{"formula": "Y2SnS", "sg": "R-3m", "xc": "DFT (PBEsol)", "elastic constant C13 [GPa]": 73.09, "elastic constant C33 [GPa]": 117.7, "elastic constant C44 [GPa]": 48.38, "Poisson's ratio (Hill average)": 0.358, "longitudinal speed of sound in a polycrystal [km/s]": 4.426, "transverse speed of sound in a polycrystal [km/s]": 2.083}
{"formula": "Ga3AlNSb2As", "sg": "Pm", "xc": "PET-MAD-S 1.6 (machine-learned potential)", "transverse speed of sound in a polycrystal [km/s]": 2.580, "elastic Debye temperature [K]": 306.4}
{"formula": "Na4Cu2PSb", "sg": "Amm2", "xc": "HSE12s", "mean electron effective mass [m_e]": 0.30}
{"formula": "HfNb2N", "sg": "P4/nmm", "xc": "MS1", "density of states within about 0.2 eV of the Fermi level [states/eV per atom]": 0.742}